DFT results

V5Au (Cmmm, no. 65), (100) face, 4.4 Å slab | mBEEF | vacuum work function 4.54 eV
BaAuIn2Ge (I4mm, no. 107), (100) face, 7.0 Å slab | HSEsol | vacuum work function 3.72 eV
ErPdGa (Pnma, no. 62), (001) face, 3.8 Å slab | PBEsol | vacuum work function 2.84 eV
Fr2WOCl5 (I4mm), (100) surface, 3.6 Å film | PBEsol | vacuum work function 4.09 eV
Nb2W2Mo (Fmm2, no. 42), (110) face, 6.5 Å slab | r2SCAN | vacuum work function 3.95 eV
Pb6S5 (C2/m, no. 12), (110) face, 11.8 Å slab | HSE03 | vacuum work function 3.10 eV
Hf2NiC (Cmcm, no. 63), (110) face, 6.5 Å slab | PBEsol | vacuum work function 3.35 eV
Nb3WSe8, neutral W-on-Nb antisite (site 3 of 3) in a sheet, 36 atoms per supercell | PBEsol | vacuum work function 5.49 eV